compound & symmetry & case & measured & theory & remark & CBM depth below vacuum [eV] \\
\hline
AlB2P3 (11-20) surface & P3m1, #156 & film thickness 6.8 Å & - & HSEsol & - & 4.48 \\
SnPtS2Se2 & C2/m & sheet, 1 layer & - & PBE+D3(BJ) & - & 4.71 \\
TiGeO4 & Cmmm & (010) surface, 16.1 Å film & - & LDA+U & - & 6.46 \\
ordered Hf0.5Ti0.5O2 (110) surface & I41md, #109 & film thickness 7.1 Å & - & PW91 & - & 5.23 \\
Hf3S5Te & - & freestanding sheet & - & RPBE & doubtful & 4.80 \\
SiC & C2/m & (100) surface, 14.9 Å film & SiC (4H, P63mc): electron affinity = 3.6 eV (300 K) & hybrid DFT (HSE06) & - & 3.18 \\
InSbSe2Te & - & sheet & - & DFT (PBEsol) & doubtful & 5.03 \\
Sc2SeTe2 & - & freestanding sheet & - & DFT (PBE) & - & 4.91 \\